DFT results

BrCl₃Na₄ (Pm3̄m, No. 221) was studied in RPA@r2SCAN, where its mixing energy relative to NaBr and NaCl in the Fm3̄m structure equals 9.621 meV per atom.